Calculated properties

Al3GaP4 (P-43m) | revPBE+D3 (remark: doubtful: it includes the strain energy of another functional's geometry) | mixing enthalpy with respect to F4̄3m AlP and F4̄3m GaP: 1.271 meV per atom